## KRhSeS (space group R3m)
r²SCAN results
mn* parallel to the (001) plane: 0.37 m₀
me* along c: 0.73 m₀

## AgCuGa2Se4 (space group I-4)
r²SCAN results
mn* parallel to the (001) plane: 0.099 m₀
me* along c: 0.088 m₀

## BiCrSe3 (space group P2_1/m)
r2SCAN+rVV10 results
electron effective mass in a direction tilted 5 degrees from the a axis: 0.34 m₀
me* along b: 0.68 m₀
electron effective mass at 5° from the normal to the ab plane: 1.1 m₀

## Rb3Pr2SmSe6 (space group C2/m)
r2SCAN+rVV10 results
me* along b: 0.47 m₀
me*[100]: 0.47 m₀
effective mass of electrons along the ab-plane normal: 0.71 m₀

## KNaPb2As2 (space group P3m1)
r2SCAN+rVV10 results
mn* parallel to the (001) plane: 0.23 m₀
me* along c: 0.43 m₀

## Li2SeBr6 (space group P-31m)
r2SCAN+rVV10 results
mn* parallel to the (001) plane: 1.2 m₀
me* along c: 0.80 m₀

## C26H18Cl2N2Pd (space group P-1)
r2SCAN+rVV10 results
electron effective mass in a direction tilted 8 degrees from the a axis: 1.6 m₀
effective mass of electrons at an angle of 24° to the crystallographic b axis: 2.8 m₀
electron effective mass at 13° from the normal to the ab plane: 8.3 m₀

## Sr2ZnSe3 (space group Pnma)
r2SCAN+rVV10 results
me* along b: 0.20 m₀
me*[100]: 0.48 m₀
me* along c: 1.4 m₀

## NaBiWMoO8 (space group I-4)
r²SCAN results
mn* parallel to the (001) plane: 0.90 m₀

## AgInS2 (space group R-3m)
r²SCAN results
mn* parallel to the (001) plane: 0.25 m₀
me* along c: 0.15 m₀

## C8H7O9Tb (space group P-1)
r2SCAN+rVV10 results
me* at 3° from [1−11]: 2.1 m₀
me* at 19° from [11−1]: 3.6 m₀
me* at 15° from [011]: 26 m₀

## C15H17Cl2NO2 (space group P-1)
r2SCAN+rVV10 results
me* at 10° from [110]: 13 m₀

## K3RhO3 (space group P-1)
r²SCAN results
me* at 6° from [1−1−1]: 1.4 m₀
me* at 13° from [110]: 8.5 m₀
me* at 18° from [1−11]: 15 m₀

## LiAg2CuCl4 (space group Pmn21)
r²SCAN results
me* along c: 0.37 m₀
me* along b: 0.39 m₀
me*[100]: 0.42 m₀

## Na2Ba6Cr2Ru2O17 (space group P63/mmc)
r²SCAN results
mn* parallel to the (001) plane: 7.7 m₀

## Li4AlCr3O8 (space group P-1)
r2SCAN+U results
electron effective mass along a direction 10° from [001]: 4.2 m₀
electron effective mass at 10° from the normal to the bc plane: 5.7 m₀
effective mass of electrons (7° from the normal to the a–c plane): 29 m₀